Simulation summary

* tantalum disilicide, thin (001)-oriented layer, with a thickness of about 8 Å: r2SCAN+D3(BJ) electronic density of states near the Fermi level (within about 0.2 eV) 0.355 states/eV per atom
* TiTaSi4 [Amm2], neutral Si vacancy (site 3 of 4), 30-atom cell, from the pure elements: GGA-PBE (remark: doubtful: it includes the strain energy of another functional's geometry) formation energy 0.2 eV